{"compound": "amorphous oxide with a metal composition of In:Ga:Zn = 10:1:1", "system": "O atom (bonded to 2 In, 1 Ga and 1 Zn; to 3 In and 1 Ga without the defect; 4.00 Å from the defect) at interstitial H (charge +1; as a hydroxyl; nearest metals Zn at 2.5 Å, In at 2.7 Å, In at 2.8 Å, In at 2.8 Å and In at 3.4 Å)", "method": "r²SCAN", "remark": "such values missed their lab check; a learned potential made the glass", "oxygen-17 quadrupolar coupling C_Q [MHz]": 3.03, "quadrupole asymmetry parameter η": 0.45}
{"compound": "amorphous oxide with a metal composition of In:Ga:Zn = 2:1:3", "system": "O atom (bonded to 1 In, 1 Ga and 2 Zn; 3.08 Å from the defect) at an O vacancy holding one H (charge -1; as H on metal; the missing O was bonded to 2 In and 1 Ga; nearest metals Ga at 2.0 Å, In at 2.4 Å, In at 2.4 Å, Zn at 3.1 Å and Ga at 3.1 Å)", "method": "r²SCAN", "remark": "such values missed their lab check; a learned potential made the glass; it may ionize in a larger cell; metals trap two of the electrons, and in HSE06 such forms are almost never as stable as charge +1; includes a lasting rearrangement of the glass", "oxygen-17 quadrupolar coupling C_Q [MHz]": 1.72, "quadrupole asymmetry parameter η": 0.58}
{"compound": "a-In-Zn-O (cation ratio In:Zn = 2:1)", "system": "O atom (bonded to 3 In and 1 Zn; 2.69 Å from the defect) at an O vacancy holding one H (charge +1; as H on metal; the missing O was bonded to 2 In and 2 Zn; nearest metals Zn at 1.8 Å, Zn at 2.0 Å, In at 2.1 Å, In at 3.0 Å and In at 3.7 Å)", "method": "HSE06 on r²SCAN geometries", "remark": "such values missed their lab check; a learned potential made the glass; includes a lasting rearrangement of the glass", "oxygen-17 quadrupolar coupling C_Q [MHz]": -1.82}
{"compound": "amorphous oxide with a metal composition of In:Ga:Zn = 3:1:1", "system": "O atom (bonded to 2 In and 1 Ga; 3.87 Å from the defect) at interstitial H (charge -1; as a hydroxyl; nearest metals Ga at 2.5 Å, In at 2.6 Å, In at 2.6 Å, Ga at 2.6 Å and In at 3.1 Å)", "method": "r²SCAN", "remark": "such values missed their lab check; a learned potential made the glass; metals trap two of the electrons, and in HSE06 such forms are almost never as stable as charge +1", "oxygen-17 quadrupolar coupling C_Q [MHz]": 5.35, "quadrupole asymmetry parameter η": 0.57}
{"compound": "am-Ga₂O₃", "system": "O atom (bonded to 3 Ga; 2.88 Å from the defect) at an O vacancy holding one H (charge +1; as H on metal; the missing O was bonded to 3 Ga; nearest metals Ga at 2.0 Å, Ga at 2.0 Å, Ga at 2.2 Å, Ga at 3.1 Å and Ga at 3.3 Å)", "method": "r²SCAN", "remark": "such values missed their lab check; a learned potential made the glass", "oxygen-17 quadrupolar coupling C_Q [MHz]": 4.72, "quadrupole asymmetry parameter η": 0.76}
{"compound": "a-Ga-Zn-O (cation ratio Ga:Zn = 1:1)", "system": "O atom (bonded to 2 Ga and 1 Zn; 2.90 Å from the defect) at an O vacancy (charge +2; the missing O was bonded to 2 Ga and 1 Zn; nearest metals Zn at 2.0 Å, Ga at 2.2 Å, Ga at 2.9 Å, Zn at 3.3 Å and Ga at 3.5 Å)", "method": "LAK on r²SCAN geometries", "remark": "such values missed their lab check; a learned potential made the glass", "oxygen-17 quadrupolar coupling C_Q [MHz]": 4.82}
{"compound": "a-In-Zn-O (cation ratio In:Zn = 1:1)", "system": "O atom (bonded to 2 In and 2 Zn; 3.61 Å from the defect) at interstitial H (charge -1; as H on metal; nearest metals Zn at 1.6 Å, Zn at 1.7 Å, In at 3.3 Å, Zn at 3.5 Å and In at 3.6 Å)", "method": "HSE06 on r²SCAN geometries", "remark": "such values missed their lab check; a learned potential made the glass; usually not the lowest form at this charge", "oxygen-17 quadrupolar coupling C_Q [MHz]": -3.26}
{"compound": "a-Ga-Zn-O (cation ratio Ga:Zn = 1:5)", "system": "O atom (neighbours Ga at 1.86 Å (which has 4 O), Zn at 2.00 Å (4 O), Zn at 2.01 Å (2 O), Zn at 2.31 Å (4 O); 2.87 Å from the defect) at an O vacancy with one H 2.3 Å away (charge -1; as H on metal; the missing O was bonded to 1 Ga and 3 Zn; the metals nearest to the vacant site are Zn at 1.3 Å, Ga at 1.5 Å, Zn at 2.0 Å, Zn at 2.4 Å and Zn at 3.5 Å)", "method": "r²SCAN", "remark": "such values missed their lab check; a learned potential made the glass; metals trap two of the electrons, and in HSE06 such forms are almost never as stable as charge +1", "oxygen-17 quadrupolar coupling C_Q [MHz]": -3.37, "quadrupole asymmetry parameter η": 0.83}
{"compound": "a-In-Ga-O (cation ratio In:Ga = 1:5)", "system": "O atom (bonded to 3 Ga; 3.87 Å from the defect) at an O vacancy with one H 2.2 Å away (charge -1; as H on metal; the missing O was bonded to 3 Ga; the metals nearest to the vacant site are Ga at 1.5 Å, Ga at 1.6 Å, Ga at 2.2 Å, In at 3.2 Å and Ga at 3.4 Å)", "method": "r²SCAN", "remark": "such values missed their lab check; a learned potential made the glass; metals trap two of the electrons, and in HSE06 such forms are almost never as stable as charge +1", "oxygen-17 quadrupolar coupling C_Q [MHz]": 5.76, "quadrupole asymmetry parameter η": 0.16}
{"compound": "a-Ga-Zn-O (cation ratio Ga:Zn = 5:1)", "system": "O atom (neighbours Ga at 1.81 Å (which has 4 O), Zn at 1.95 Å (5 O), Zn at 2.06 Å (4 O); 2.44 Å from the defect) at an O vacancy with one H 2.9 Å away (charge -1; as H on metal; the missing O was bonded to 3 Ga; the metals nearest to the vacant site are Ga at 1.6 Å, Ga at 1.6 Å, Ga at 2.1 Å, Ga at 3.4 Å and Ga at 3.4 Å)", "method": "r²SCAN", "remark": "such values missed their lab check; a learned potential made the glass; metals trap two of the electrons", "oxygen-17 quadrupolar coupling C_Q [MHz]": 4.46, "quadrupole asymmetry parameter η": 0.66}
{"compound": "amorphous oxide with a metal composition of In:Ga:Zn = 2:3:1", "system": "O atom (bonded to 3 Ga; 2.57 Å from the defect) at an O vacancy holding one H (charge +1; as H on metal; the missing O was bonded to 2 Ga and 1 Zn; nearest metals Ga at 1.7 Å, Ga at 1.7 Å, Zn at 2.6 Å, Ga at 3.5 Å and Zn at 3.5 Å)", "method": "r²SCAN", "remark": "such values missed their lab check; a learned potential made the glass; includes a lasting rearrangement of the glass", "oxygen-17 quadrupolar coupling C_Q [MHz]": 5.74, "quadrupole asymmetry parameter η": 0.71}
{"compound": "amorphous In2O3", "system": "O atom (bonded to 3 In; 3.48 Å from the defect) at an O vacancy holding two H (charge 0; as two H on metals; the missing O was bonded to 3 In; nearest metals In at 2.2 Å, In at 2.3 Å, In at 2.4 Å, In at 3.2 Å and In at 3.2 Å)", "method": "LAK on r²SCAN geometries", "remark": "such values missed their lab check; a learned potential made the glass; the sign means little, as η is near 1", "oxygen-17 quadrupolar coupling C_Q [MHz]": 2.82}
{"compound": "a-In-Zn-O (cation ratio In:Zn = 1:5)", "system": "O atom (bonded to 2 In and 2 Zn at 1.95 to 2.25 Å), sample 6, generated by quenching, no defect introduced", "method": "LAK on r²SCAN geometries", "remark": "such values missed their lab check; a learned potential made the glass; the sign means little, as η is near 1", "oxygen-17 quadrupolar coupling C_Q [MHz]": -2.02}
{"compound": "a-In-Zn-O (cation ratio In:Zn = 1:2)", "system": "O atom (bonded to 1 In and 3 Zn; 3.93 Å from the defect) at an O vacancy holding two H (charge +2; as one H on metal and a hydroxyl; the missing O was bonded to 1 In and 3 Zn; nearest metals Zn at 1.9 Å, Zn at 2.0 Å, In at 2.2 Å, Zn at 2.2 Å and Zn at 2.8 Å)", "method": "LAK on r²SCAN geometries", "remark": "such values missed their lab check; a learned potential made the glass", "oxygen-17 quadrupolar coupling C_Q [MHz]": 2.24}
{"compound": "amorphous In-Ga-Zn oxide (In:Ga:Zn = 2:1:2)", "system": "O atom (bonded to 1 In and 3 Zn; 3.51 Å from the defect) at interstitial H (charge -1; as a hydroxyl; nearest metals Zn at 2.4 Å, Zn at 2.5 Å, In at 2.7 Å, In at 2.9 Å and In at 3.0 Å)", "method": "LAK on r²SCAN geometries", "remark": "such values missed their lab check; a learned potential made the glass; it may ionize in a larger cell; metals trap two of the electrons, and in HSE06 such forms are almost never as stable as charge +1; includes a lasting rearrangement of the glass", "oxygen-17 quadrupolar coupling C_Q [MHz]": 2.66}
{"compound": "amorphous In-Ga-Zn oxide (In:Ga:Zn = 1:4:1)", "system": "O atom (bonded to 1 In and 2 Ga; to 2 In and 2 Ga without the defect; 3.10 Å from the defect) at an O vacancy (charge 0; the missing O was bonded to 3 Ga; nearest metals Ga at 1.2 Å, Ga at 1.7 Å, Ga at 3.0 Å, Zn at 3.1 Å and Ga at 3.5 Å)", "method": "LAK on r²SCAN geometries", "remark": "such values missed their lab check; a learned potential made the glass", "oxygen-17 quadrupolar coupling C_Q [MHz]": -2.87}